ordered WS1.5Se0.5 in Pm, freestanding sheet, 1 ML
functional: PBE+D3(BJ)
heat of formation: -0.74 eV atom⁻¹

TaNb3P2N2 in Pm
functional: r2SCAN
remark: doubtful: the cell and its end members may not have kept one structure
formation energy referenced to the Pmm2 phases of TaNb3N4 and TaNb3P4: 161.9 meV/atom

ordered Ta0.25Nb0.75N in P-6m2, substitutional B impurity at the N site (next to 6 Nb), substitution level 1/16
functional: PET-OMat-S (machine-learned potential)
ΔE_sub: 2.47 eV

BrCdCl5Cs2Pb in Pmmm
functional: SevenNet-0 (machine-learned potential)
heat of formation: -1.54 eV atom⁻¹